Calculated properties

GaN, Sr at the Ga position, charge 0, spin 1/2, about Cs symmetry, nucleus: Ga with 4 N at 1.93 to 1.95 Å, 4.61 Å from the atom with the most spin, mean of 2 alike; PBEsol on HSE06 geometries (remark: rough, as it's sensitive to the k-mesh; the isotropic part lacks core polarization); A_iso(⁶⁹Ga) -6.29 MHz; b(⁶⁹Ga) (axial hf term, A∥ = a + 2b) 3.29 MHz